DFT results

Crystal, Space group, Method, Result
Ba2Mg2GeSi, P-6m2, r²SCAN, average electron effective mass 0.24 m₀
RhPt3Ge4, "Pm, No. 6", r²SCAN, ⟨ε2^inter⟩ (800–2500 nm) 17
Sb3Te2S2, "C2/m, No. 12", r2SCAN+rVV10, "ħω_p 3.84 eV; rms Fermi velocity ⟨v_F²⟩^(1/2) 8.21 ×10⁵ m/s; bulk resistivity × electron mean free path 29.8 ×10⁻¹⁶ Ω m²; ħω_p,min 1.51 eV; largest principal plasma frequency 5.47 eV; ρλ along the most favorable axis 15.8 ×10⁻¹⁶ Ω m²"
dellaite (Ca6Si3O11(OH)2), -, r²SCAN, K0 93 GPa